First-principles data

compound & space group & system & functional & QTAIM atomic charge q(F) [e] & QTAIM atomic basin volume of F [Å3] \\
\hline
Al1 C1 Ta2 & P6$_3$/mmc & interstitial fluorine (F$_{i}$) diffusion, highest saddle point for diffusion in the (001) plane, F coordinated by 2 Al and 1 Ta & r2SCAN & -1.05 & 9.7 \\